1. Pb3CdTe2Se2 in P21/m, 2 + 2 superlattice: r2SCAN meta-GGA D_calc 7.812 g/cm³, mean nearest-neighbour (NN) spacing 3.016 angstrom, lattice parameter a 7.698 angstrom, b-axis length 4.413 angstrom, c 14.60 angstrom, conventional unit-cell parameter β 100.4 deg
2. Zn4S2TeSe in I-42m: GGA-PBEsol D_calc 5.012 g/cm³, mean nearest-neighbour (NN) spacing 2.395 angstrom, lattice parameter a 5.612 angstrom, c 11.20 angstrom, average distance d_avg from Zn to the 4 nearest atoms 2.431 angstrom
3. Y2AlGaN4 in P3m1, 2:2 superlattice: GGA-PBEsol D_calc 4.779 g/cm³, mean nearest-neighbour (NN) spacing 1.999 angstrom, lattice parameter a 3.491 angstrom, c 21.77 angstrom, average distance d_avg from Ga to the 4 nearest atoms 2.040 angstrom, average distance d_avg from Al to the 4 nearest atoms 2.016 angstrom
4. In3AlAs2P2 in Cm, 4:4 superlattice: GGA-PBEsol D_calc 4.774 g/cm³, mean nearest-neighbour (NN) spacing 2.490 angstrom, lattice parameter a 13.77 angstrom, b-axis length 4.158 angstrom, c 14.39 angstrom, conventional unit-cell parameter β 100.0 deg